Calculated properties

Within r²SCAN+rVV10, perovskite SrTiO3 with 6 Ca for Sr in 8 formula units (one quasi-random cell, stress-free) (remark: not checked against measurements; the perovskite cell's tilts and polarity may come from its cation order) is found to have a formation energy relative to 0.25 perovskite SrTiO3 + 0.75 perovskite CaTiO3 of 48.0 meV per formula unit.
a coherent, periodic (111) multilayer of perovskite-phase SrTiO3 and CaTiO3 (alternating layers 1 and 3 cation planes thick, mechanically free) was studied in r²SCAN+rVV10 (remark: not checked against measurements), where its formation energy relative to 0.25 perovskite SrTiO3 + 0.75 perovskite CaTiO3 equals 51.7 meV per formula unit.